Computed values

(001) AuCuSeS₃ surface in P2₁/m, S termination above Cu, from the bulk band edges by DFT (r2SCAN) -> ionisation energy 5.24 eV
CuGeF6 in P-1, (010) surface, ending in F over 2 F, from the bulk band edges by DFT (r2SCAN) -> ionisation energy 8.65 eV
(100) β-FeSO₄ surface, O termination above S and 3 O, from the bulk band edges by hybrid DFT (HSE06) -> ionisation energy 8.75 eV
barium arsenide (BaAs₂) in Pc, (010) facet, a half layer of Ba termination above 2 As, Ba and As, from the bulk band edges by r²SCAN+rVV10 -> ionisation energy 3.07 eV
La2Zn2SbAsO2 in P4mm, (001) surface, ending in half a plane of Sb over 2 Zn, from the bulk band edges by DFT (r2SCAN) -> ionisation energy 5.15 eV
lanthanum magnesium titanium oxide (La₂MgTiO₆) in P2₁/c, (10-1) facet, O termination above O and O, from the bulk band edges by hybrid DFT (HSE06) -> ionisation energy 7.01 eV
larnite (Ca₂SiO₄), (001) facet, CaO termination above O, from the bulk band edges by DFT (r2SCAN) -> ionisation energy 5.01 eV
(001) NaH₃Se₂O₆ surface in P2₁/c, O termination above HSe, from the bulk band edges by DFT (r2SCAN) -> ionisation energy 6.60 eV